DFT results

harmonic transition-state theory on r2SCAN+rVV10//rev-vdW-DF2 gives the reaction Ni(tmeda)Cl* + Al(CH3)2Cl2* → Ni(tmeda)(CH3)Cl* + Al(CH3)Cl2* on Al-terminated Ni2Al3(10-11) (tmeda: tetramethylethylenediamine) (remark: the same calculation in rev-vdW-DF2 missed its lab check on barriers; a bond is so stretched that an adsorbate may be little more than its pieces; the barrier may be far too high, as the path may not begin at the reactant's lowest pose; further bonds break past the saddle) a log10 of the reverse reaction rate per site in s⁻¹ at unit coverages and 300 °C of -1.6.

r2SCAN+rVV10 predicts that a C atom (in C4FeO4; bonded to O and Fe; one of 4 alike) of the adsorbed product of the step Fe(CO)5 → Fe(CO)4* + CO on (101) surface of α-cristobalite SiO2 with a single-silanol density of 4.9 nm⁻² (coverage 0.61 per nm²) (remark: the product may have lower forms) has a C–O bond length of 1.16 Å, a C–Fe bond length of 1.74 Å and a height above the topmost non-hydrogen atom of the adsorbate-free surface of 1.1 Å.

r2SCAN with semicore states predicts that an O atom (bonded to 2 In and 1 Zn at 1.92 to 2.09 Å) in non-crystalline In–Ga–Zn oxide with [In]:[Ga]:[Zn] = 2:1:3 (defect-free, quenched sample 3) (remark: such values missed their lab check; a learned potential made the glass) has a nuclear quadrupole coupling constant C_Q of ¹⁷O of 4.96 MHz.

r2SCAN with semicore states predicts that an O atom (bonded to 2 Ga and 1 Zn at 1.92 to 1.96 Å) in amorphous oxide of Ga and Zn in the atomic ratio 5:1 (defect-free, quenched sample 4) (remark: such values missed their lab check; a learned potential made the glass; the sign means little, as η is near 1) has a nuclear quadrupole coupling constant C_Q of ¹⁷O of -3.50 MHz.

PBEsol ΔSCF on r2SCAN geometries gives a Ti atom (bonded to 6 N at 2.08 to 2.22 Å; bonded to the added N; in the electrode's outer plane) at interstitial N (2.2 Å into the amorphous HfO2 from the electrode's outer plane) in a stack of TiN(001)/a-HfO2/TiN(001) stack (remark: atoms' shifts narrowly missed their lab check; one small model of the interface; the stack has a lower, rebuilt form; includes a wider rearrangement of the stack) a Fermi-level-referenced Ti 2p3/2 binding energy (calibrated with one measured line) of 455.86 eV, a Ti 2p core-level shift (CLS) referenced to the mean binding energy within the electrode in the absence of the defect of 0.24 eV, a Ti 2p ΔBE (initial-state part, ref. mean BE inside the electrode without the defect) of 0.26 eV and a final-state (FS) part of the titanium 2p photoemission shift from the average line inside the electrode before the defect is introduced of -0.02 eV.

transition-state theory on ωB97M-V//r2SCAN+rVV10 predicts that the ligand transfer F* + SiCl3(CH3) → Cl* + SiFCl2(CH3), which hands Cl to a top Zn atom (originally bonded to 5 F) on ZnF2(110) (1.65 nm² cell) (remark: r2SCAN+rVV10 missed its lab check on barriers) has a log10 of the gas-surface reaction rate per open site in s⁻¹ at 1 Torr and 150 °C, gas phase as the initial state of 2.0, a log10 of the gas-surface reaction rate per open site in s⁻¹ at 1 Torr and 250 °C, gas phase as the initial state of 1.6, a log10 of the gas-surface reaction rate per open site in s⁻¹ at 1 Torr and 350 °C, gas phase as the initial state of 1.5, a base-10 logarithm of the forward rate constant in s⁻¹ at 150 °C, with the adsorbed state as the initial state of 3.1, a base-10 logarithm of the forward rate constant in s⁻¹ at 250 °C, with the adsorbed state as the initial state of 4.7 and a base-10 logarithm of the forward rate constant in s⁻¹ at 350 °C, with the adsorbed state as the initial state of 5.9.

harmonic transition-state theory on optB88-vdW//rev-vdW-DF2 predicts that the reaction SiHN(C(CH3)(NCH3))(CH3)* → Me-amd* + SiH* on Co(0001) (Me-amd: N,N'-dimethylacetamidinate) (remark: the same calculation in rev-vdW-DF2 missed its lab check on barriers) has a base-10 logarithm of the forward reaction rate constant in s⁻¹ at 200 °C of 10.9, a base-10 logarithm of the forward reaction rate constant in s⁻¹ at 300 °C of 11.3, a base-10 logarithm of the forward reaction rate constant in s⁻¹ at 400 °C of 11.6 and a log10 of the reverse reaction rate per site in s⁻¹ at unit coverages and 300 °C of 10.3.

r²SCAN predicts that a single interstitial Na atom in a-TiB2 (relaxed from the largest voids, mean over sites) (remark: not checked against measurements; a learned potential made the glass; an estimate, as the glass settled further at some sites; the glass settled further at some sites) has a solution energy relative to bulk Na of 1.19 eV.

PBEsol ΔSCF on r2SCAN+rVV10 geometries gives a C atom (in C8H12Pt; bonded to 3 H and Pt; C-Pt 2.05 Å) of reacted Pt(MeCp)Me3 (split into C9H15Pt (on N and Si) and H (on N)) on bare β-Si3N4(0001) (coverage 0.67 per nm²) (remark: not checked against measurements; the surface is metastable, as it has a lower form; other products may be lower) a core-level C 1s binding-energy shift (relative to C bonded to 3 H and Pt in gaseous Pt(MeCp)Me3) of 0.30 eV.

r2SCAN on HSE06 geometries gives Y on Hf's site next to interstitial H in HfZrO4 in Pc (polar orthorhombic phase, Hf and Zr in alternate (001) planes, charge +1, spin 1/2, about C1 symmetry, nucleus: Zr with 7 O at 2.09 to 2.27 Å, 2.11 Å from the atom with the most spin) a quadrupole interaction constant eQV_zz/h for zirconium-91 of -19.8 MHz and a spin density integrated over the atom's Voronoi cell of -0.011 electrons.

r2SCAN+rVV10 predicts that a surface Hf atom (bonded to 3 O and 4 F, and to O of the adsorbate; 2.1 Å below the adsorbate-free surface's top heavy atom) beside intact adsorbed acetone on fluorinated (-111) surface of monoclinic HfO2 with 18.3 F atoms per nm² (coverage 0.76 per nm²) (remark: the surface is metastable, as it has a lower form; a bond of the surface opens) has a smallest bonded Hf–O distance of 1.96 Å, a longest Hf–O bond length of 2.28 Å, a smallest bonded Hf–F distance of 2.05 Å, a longest Hf–F bond length of 2.44 Å and a Hf(surface)-O(adsorbate) bond distance of 2.17 Å.

HSE06-D3(BJ)//r2SCAN+rVV10 gives the etch step (*Ge)2(*GeF)GeF + HCl(g) → (*Ge)2GeClF + *GeHF (HCl breaking the Ge-Ge dimer bond) on Ge(100)-(2×1), with one F on each dimer atom (1.28 nm² cell) (remark: r2SCAN+rVV10 missed its lab check on barriers) a forward barrier from the adsorbed state of 1.15 eV, a transition-state energy relative to the separated reactants of 0.86 eV, an energy barrier for the reverse reaction of 1.82 eV and an effective barrier (largest energy rise from an earlier to a later state along the pathway) of 1.15 eV.